Relaxed structures from a DFT study of gaseous WCl5(NMe3); name: pentachloro(trimethylamine)tungsten

They can include metastable forms and fragments. An ion may have rearranged or come apart. Learned potentials proposed many of the starting structures.

The neutral form of WCl5(NMe3) (3 C, 5 Cl, 9 H, 1 N and 1 W atoms, doublet), relaxed in ωB97X-D3(BJ):
19
pbc="F F F"
W 1.769 0.825 0.085
Cl 3.769 1.876 0.076
Cl 1.075 2.048 -1.76
Cl 2.416 -0.448 1.921
Cl 0.778 2.283 1.526
Cl 2.423 -0.904 -1.241
C -0.567 -1.152 1.089
N -0.396 -0.183 -0.02
C -0.617 -0.908 -1.3
C -1.492 0.819 0.076
H -1.573 -1.601 1.035
H -0.444 -0.637 2.049
H 0.193 -1.938 1.013
H -1.663 -1.252 -1.343
H -0.415 -0.237 -2.143
H 0.046 -1.776 -1.359
H -1.498 1.274 1.07
H -2.456 0.313 -0.093
H -1.346 1.598 -0.681

The cation of WCl5(NMe3) (3 C, 5 Cl, 9 H, 1 N and 1 W atoms, charge +1, singlet), relaxed in ωB97X-D3(BJ):
19
pbc="F F F"
W 1.794 0.845 0.216
Cl 3.726 1.812 0.64
Cl 0.935 1.385 2.223
Cl 2.324 0.167 -1.862
Cl 2.411 -1.183 0.952
Cl 0.847 2.654 -0.716
C -0.648 -1.19 1.012
N -0.361 -0.17 -0.044
C -0.493 -0.87 -1.356
C -1.474 0.826 0.029
H -1.684 -1.538 0.893
H -0.532 -0.752 2.01
H 0.024 -2.046 0.902
H -1.491 -1.328 -1.419
H -0.376 -0.151 -2.175
H 0.269 -1.654 -1.438
H -1.404 1.408 0.955
H -2.433 0.288 0.014
H -1.434 1.497 -0.835

The anion of WCl5(NMe3) (3 C, 5 Cl, 9 H, 1 N and 1 W atoms, charge -1, triplet), relaxed in ωB97X-D3(BJ):
19
pbc="F F F"
W 1.711 0.813 0.223
Cl 3.826 1.842 0.343
Cl 1.206 1.958 -1.786
Cl 2.099 -0.333 2.26
Cl 0.732 2.555 1.49
Cl 2.619 -1.04 -0.932
C -0.633 -1.251 0.962
N -0.422 -0.201 -0.054
C -0.552 -0.827 -1.388
C -1.5 0.801 0.074
H -1.617 -1.734 0.804
H -0.59 -0.808 1.963
H 0.167 -1.997 0.884
H -1.568 -1.25 -1.498
H -0.377 -0.071 -2.162
H 0.196 -1.618 -1.497
H -1.49 1.228 1.082
H -2.478 0.322 -0.124
H -1.328 1.61 -0.647

The neutral form of WCl4(NMe3) (3 C, 4 Cl, 9 H, 1 N and 1 W atoms, triplet), relaxed in ωB97X-D3(BJ):
18
pbc="F F F"
W 0 -1.403 -1.414
Cl -1.404 -0.036 -2.562
Cl 2.242 -1.071 -1.542
Cl -0.004 -3.025 -3.053
Cl -0.838 -2.796 0.171
C 0.865 -0.164 1.374
N 0 0.237 0.239
C 0.507 1.521 -0.299
C -1.371 0.458 0.756
H 0.853 0.621 2.149
H 1.892 -0.308 1.021
H 0.495 -1.103 1.803
H 1.531 1.388 -0.666
H -0.133 1.851 -1.125
H 0.502 2.288 0.495
H -1.356 1.238 1.536
H -2.025 0.778 -0.064
H -1.757 -0.475 1.183

The cation of WCl4(NMe3) (3 C, 4 Cl, 9 H, 1 N and 1 W atoms, charge +1, doublet), relaxed in ωB97X-D3(BJ):
18
pbc="F F F"
W -0.016 -1.419 -1.399
Cl -1.277 -0.04 -2.575
Cl 2.159 -1.047 -1.589
Cl -0.021 -3.006 -2.971
Cl -0.748 -2.765 0.184
C 0.862 -0.172 1.37
N -0.009 0.212 0.22
C 0.504 1.516 -0.304
C -1.388 0.446 0.739
H 0.867 0.645 2.108
H 1.888 -0.344 1.022
H 0.478 -1.079 1.849
H 1.53 1.397 -0.668
H -0.138 1.876 -1.115
H 0.497 2.254 0.512
H -1.361 1.234 1.506
H -2.045 0.766 -0.078
H -1.78 -0.474 1.189

The anion of WCl4(NMe3) (3 C, 4 Cl, 9 H, 1 N and 1 W atoms, charge -1, quartet), relaxed in ωB97X-D3(BJ):
18
pbc="F F F"
W 0.012 -1.244 -1.541
Cl -1.868 0.004 -2.42
Cl 2.3 -1.781 -0.959
Cl 0.419 -2.068 -3.709
Cl -1.125 -2.704 -0.076
C 0.732 -0.298 1.443
N 0.001 0.223 0.27
C 0.686 1.421 -0.243
C -1.361 0.586 0.711
H 0.72 0.455 2.254
H 1.762 -0.535 1.157
H 0.244 -1.22 1.781
H 1.703 1.145 -0.556
H 0.13 1.81 -1.108
H 0.744 2.205 0.537
H -1.303 1.304 1.551
H -1.915 1.023 -0.127
H -1.882 -0.325 1.033
